## bare buckled-dimer Si(100), p(2×2) cell, following HBr adsorption to 3.4 × 10¹⁴ molecules cm⁻², removal of one surface atom as SiBr2(g), lateral cell area of 1.18 nm²
HSE06//r²SCAN+rVV10 results
remark: not checked against measurements; an upper bound
removal energy (at the easiest site found, with any ligands taken from the surface): 5.70 eV